Co2PdPtNi8 in C2/m | r²SCAN | mixing energy relative to CoPdNi4 and CoPtNi4 in the Cmmm structure -2.289 meV per atom | Voigt-Reuss-Hill Poisson ratio ν_VRH 0.319 | polycrystalline longitudinal sound velocity 5.472 km/s | vt (polycrystal) 2.819 km/s | Debye temperature (elastic) 416.9 K